Formula & Space group & Case & Theory & Remark & ΔE_sub [eV] \\
\hline
Hf₆Fe₅Rh & C2/m & Ta atom occupying a Hf lattice site (TaHf) (next to 6 Fe, 6 Hf and 2 Rh), 1 in 12 & DFT-r2SCAN & doubtful: it includes the strain energy of another functional's geometry & 0.5 \\
CsCl-type PdCu & - & Re atom occupying a Pd lattice site (RePd), 1 in 16 & DFT-PBEsol & - & 1.9 \\
V₅S₈ & C2/m & Zn atom occupying a vanadium lattice site (Zn_V) (site 1 of 3), 1 in 10 & PET-OMat-S (machine-learned potential) & - & 1.4 \\
HfRh₃Ge₂ & P6₃/mmc & Nb atom occupying a Hf lattice site (NbHf), 1 in 6 & PET-OMat-S (machine-learned potential) & - & 1.4 \\